DFT results

According to PBEsol ΔSCF on r2SCAN+rVV10 geometries, a surface Zr atom (bonded to 6 O, and to Cl of the adsorbate; 1.5 Å below the adsorbate-free surface's top heavy atom; one of 2 alike) beside intact adsorbed AlCl3 on hydroxylated monoclinic ZrO2(-111), with 4.5 bridging OH per nm² (coverage 0.75 per nm²) (remark: its lab check passed, but had no case like this; a bond of the surface opens; less sure for a transition metal in a compound) has a ΔE_B(Zr 3d5/2) relative to the substrate line of 0.05 eV.